First-principles data

melt-quenched amorphous La–Sr–Zr–O (16.4 at.% La, 14.8 at.% Sr, 9.8 at.% Zr and 59 at.% O) | r2SCAN+rVV10 (remark: a learned potential made the glass; this method failed its lab check; its conductivities tend to be low) | AF thermal conductivity at 600 K: 0.800 W/m-K